First-principles data

orthorhombic PtNiGeSi in Pmn21, +2.4% equibiaxial strain in (100), other strain components zero | LDA | E(ε) − E(0) 17.62 meV/atom | mean in-plane normal stress in the tension-positive convention 8.010 GPa
trigonal Mo2S3Te in P3m1, uniaxially strained by +1.5% along [0001] | PBE+D3(BJ) | E(ε) − E(0) 0.650 meV/atom | σ (uniaxial, tension positive) 0.908 GPa
hexagonal Zr5AgSb3 in P63/mcm, uniaxial strain ∥ [11-20]: +1.6%, transverse dimensions constant | PET-OMat-S (machine-learned potential) | E(ε) − E(0) 3.293 meV/atom | σ (uniaxial, tension positive) 3.004 GPa
monoclinic NbWO4 in P21/c, sheared by +1.5% between the [010] and [001] axes | PET-OMAD-S (machine-learned potential) | E(ε) − E(0) 0.254 meV/atom | tangential stress 0.475 GPa
rhombohedral AgCuAl2 in R3m, -2% (11-20) biaxial strain | EAM (force field) | E(ε) − E(0) 6.571 meV/atom | mean in-plane normal stress in the tension-positive convention -3.332 GPa
cubic Ba4Bi3 in I-43d, -0.75% (111) biaxial strain | r2SCAN | E(ε) − E(0) 0.806 meV/atom | mean in-plane normal stress in the tension-positive convention -0.321 GPa
tetragonal CsPbClBr2 in P4/mmm, uniaxially strained by -4.5% along [100] | PET-OMAD-S (machine-learned potential) | E(ε) − E(0) 15.04 meV/atom | σ (uniaxial, tension positive) -2.967 GPa
Pt5S7Se3 in P3m1, -0.8% uniaxial strain along [1-100] | rev-vdW-DF2 | E(ε) − E(0) 0.529 meV/atom | σ (uniaxial, tension positive) -1.137 GPa
tetragonal Ag2NiSn in P4/nmm, -1.5% (001) biaxial strain | PET-OMAD-S (machine-learned potential) | E(ε) − E(0) 1.232 meV/atom | mean in-plane normal stress in the tension-positive convention -0.845 GPa
rhombohedral HfTiC2 in R-3m, -1.5% (0001) biaxial strain | PET-OMat-S (machine-learned potential) | E(ε) − E(0) 7.905 meV/atom | mean in-plane normal stress in the tension-positive convention -7.624 GPa
In3GaSe4 in P3m1, +1.2% uniaxial strain along [1-100] | PBE+D3(BJ) | E(ε) − E(0) 0.745 meV/atom | σ (uniaxial, tension positive) 0.701 GPa
monoclinic Nb2WVO8 in C2/m, +1.6% (100) biaxial strain | MACE-MPA-0 (machine-learned potential) (remark: not the ground state; doubtful: it relaxed to a cell whose proportions differ from the given one's by over 8%) | E(ε) − E(0) 3.484 meV/atom | mean in-plane normal stress in the tension-positive convention 2.905 GPa
orthorhombic SiSn in Pmma, -2.4% (100) biaxial strain | GFN1-xTB (tight binding) | E(ε) − E(0) 11.78 meV/atom | mean in-plane normal stress in the tension-positive convention -2.753 GPa
trigonal WSiGe in P3212, uniaxial strain ∥ [0001]: +1.5%, transverse dimensions constant | r2SCAN+D3(BJ)-ATM | E(ε) − E(0) 3.903 meV/atom | σ (uniaxial, tension positive) 5.800 GPa
sulvanite Cu3NbS4 in P-43m, uniaxial strain ∥ [001]: +2%, transverse dimensions constant | MACE-MPA-0 (machine-learned potential) | E(ε) − E(0) 2.287 meV/atom | σ (uniaxial, tension positive) 1.674 GPa
TaNb4N5 in P-6m2, +1% uniaxial strain along [11-20] | r2SCAN | E(ε) − E(0) 1.583 meV/atom | σ (uniaxial, tension positive) 4.985 GPa
rhombohedral CdInAlO4 in R3m, +1.5% equibiaxial strain in (0001), other strain components zero | SevenNet-l3i5 (machine-learned potential) | E(ε) − E(0) 5.387 meV/atom | mean in-plane normal stress in the tension-positive convention 4.368 GPa
tsumoite (BiTe), -3% equibiaxial strain in (0001), other strain components zero | PET-MAD-S 1.6+D3(BJ) (machine-learned potential) | E(ε) − E(0) 16.29 meV/atom | mean in-plane normal stress in the tension-positive convention -2.660 GPa
WCrB8 in C2/m, +3.6% biaxial strain in the (001) plane, other dimensions held | MACE-MPA-0 (machine-learned potential) | E(ε) − E(0) 43.87 meV/atom | mean in-plane normal stress in the tension-positive convention 22.32 GPa
monoclinic Hf3Zr2N5 in C2/m, uniaxially strained by -0.8% along [001] | SevenNet-0 (machine-learned potential) | E(ε) − E(0) 0.735 meV/atom | σ (uniaxial, tension positive) -2.481 GPa
cubic SrTiO3 in Pm-3m, +2.4% uniaxial strain along [111] | PBE | E(ε) − E(0) 5.395 meV/atom | σ (uniaxial, tension positive) 6.204 GPa
trigonal AgGaSeTe in P3m1, uniaxially strained by -2.4% along [0001] | PET-OMat-S (machine-learned potential) | E(ε) − E(0) 2.250 meV/atom | σ (uniaxial, tension positive) -1.366 GPa
trigonal GaAl2As3 in P3m1, +1.2% (0001) biaxial strain | GFN1-xTB (tight binding) | E(ε) − E(0) 2.441 meV/atom | mean in-plane normal stress in the tension-positive convention 1.421 GPa
tetragonal K2TaSbO6 in P4/mmm, uniaxially strained by +1% along [110] | PBEsol | E(ε) − E(0) 1.009 meV/atom | σ (uniaxial, tension positive) 2.764 GPa
monoclinic NaBiTi2O6 in C2/m, -2% (100) biaxial strain | CHGNet 0.3.0 (machine-learned potential) | E(ε) − E(0) 4.421 meV/atom | mean in-plane normal stress in the tension-positive convention -2.263 GPa
monoclinic Sb4S3Te3 in C2/m, +0.75% (100) biaxial strain | MACE-MPA-0+D3(BJ) (machine-learned potential) | E(ε) − E(0) 0.576 meV/atom | mean in-plane normal stress in the tension-positive convention 0.422 GPa
MgZnSe2 in P3m1, +1.6% biaxial strain in the (0001) plane, other dimensions held | PBEsol | E(ε) − E(0) 4.426 meV/atom | mean in-plane normal stress in the tension-positive convention 1.877 GPa
monoclinic BaSbCl in Cc, uniaxially strained by +0.5% along [010] | PBEsol | E(ε) − E(0) 0.006 meV/atom | σ (uniaxial, tension positive) -0.021 GPa
orthorhombic MgZn2SeTe2 in Imm2, -2.4% equibiaxial strain in (001), other strain components zero | PET-OMat-S+D3(BJ) (machine-learned potential) | E(ε) − E(0) 11.02 meV/atom | mean in-plane normal stress in the tension-positive convention -2.804 GPa
MgO, +2.4% equibiaxial strain in (111), other strain components zero | PET-OMAD-S (machine-learned potential) | E(ε) − E(0) 13.19 meV/atom | mean in-plane normal stress in the tension-positive convention 8.760 GPa
orthorhombic ZnSiN2 in Pna21, sheared by +6.75% between the [010] and [001] axes | SevenNet-0 (machine-learned potential) | E(ε) − E(0) 15.31 meV/atom | tangential stress 6.862 GPa
InCu3O2 in R-3m, +3.6% biaxial strain in the (0001) plane, other dimensions held | PBEsol | E(ε) − E(0) 13.08 meV/atom | mean in-plane normal stress in the tension-positive convention 3.606 GPa